Computed values

compound  space group  case  theory  nearest-neighbour Cl–Zn distance, charge state +1 [Å]  Cl off-site displacement, q = +1 [Å]
ordered inverse spinel zinc orthostannate  P4_122, no. 91  Cl_O center, Wyckoff site 8d, coordinated by 3 Zn and 1 Sn at an average distance of 2.04 Å  DD-RSH-CAM  2.37  0.33